monoclinic HfZrSeSTe2 in C2/m, No. 12 by MS-B86bl (remark: doubtful: it includes the strain energy of another functional's geometry) -> E_mix (ref. HfZrSe2Te2 and HfZrS2Te2, both P-3m1) 0.260 meV atom⁻¹